At the PET-MAD-S 1.6 (machine-learned potential) level, delafossite CuInO2 (R-3m) (-0.8% biaxial strain in the (10-10) plane) shows an energy relative to the unstrained cell of 1.482 meV/atom and a mean in-plane stress, positive in tension of -2.187 GPa.
At the DFT (PBEsol) level, trigonal CdHgZnS3 (P3m1, #156) (-3.6% biaxial strain in the (0001) plane, other dimensions held) shows an energy relative to the unstrained cell of 29.60 meV/atom and a mean in-plane stress, positive in tension of -5.870 GPa.
According to revPBE, cubic BaTiO3 (Pm-3m) (+1.6% biaxial strain in the (001) plane) has an energy relative to the unstrained cell of 5.890 meV/atom and a mean in-plane stress, positive in tension of 4.317 GPa.
At the MEAM (force field) level, monoclinic Ni3Al4 (C2/m, #12) (+1% uniaxial strain along [010], other dimensions held) (remark: doubtful: it relaxed to a cell whose proportions differ from the given one's by over 8%) shows an energy relative to the unstrained cell of 0.716 meV/atom and a uniaxial stress, positive in tension of 1.641 GPa.
According to r2SCAN meta-GGA, monoclinic Sc2TaNbO8 (P2, #3) (+2.25% shear strain between [010] and [100]) has an energy relative to the unstrained cell of 1.355 meV/atom and a shear stress of 1.645 GPa.
According to PET-OMAD-S+D3(BJ) (machine-learned potential), rhombohedral ordered In0.5Ga0.5Se (R3m, #160) (+4.5% uniaxial strain along [1-100], other dimensions held) has an energy relative to the unstrained cell of 11.82 meV/atom and a uniaxial stress, positive in tension of 3.257 GPa.
According to MACE-MPA-0 (machine-learned potential), cubic Sr2HfTiO6 (Fm-3m, #225) (+2.4% biaxial strain in the (111) plane, other dimensions held) has an energy relative to the unstrained cell of 17.84 meV/atom and a mean in-plane stress, positive in tension of 8.595 GPa.
According to Stillinger-Weber (force field), orthorhombic Zn2Hg2S3Se (Pmm2, #25) (+0.8% uniaxial strain along [100]) has an energy relative to the unstrained cell of 0.357 meV/atom and a uniaxial stress, positive in tension of 0.624 GPa.
At the r2SCAN meta-GGA level, an ultrathin sheet of ScTeCl (+3.6% uniaxial strain in its plane, at right angles to a shortest lattice vector, other dimensions held) shows an energy relative to the unstrained cell of 1.448 meV/atom and a uniaxial stress, positive in tension of 0.273 N/m.
According to PET-MAD-S 1.6 (machine-learned potential), a sheet of HfZrS4 (-2% biaxial strain in its plane) has an energy relative to the unstrained cell of 8.917 meV/atom and a mean in-plane stress, positive in tension of -1.896 N/m.
According to MEAM (force field), tetragonal MnCoNi6 (P4/mmm, #123) (-0.5% uniaxial strain along [001]) has an energy relative to the unstrained cell of 0.114 meV/atom and a uniaxial stress, positive in tension of -0.682 GPa.
According to PET-OMat-S (machine-learned potential), rhombohedral CdHgZn3S5 (R3m, #160) (+1.6% biaxial strain in the (0001) plane) has an energy relative to the unstrained cell of 3.880 meV/atom and a mean in-plane stress, positive in tension of 1.673 GPa.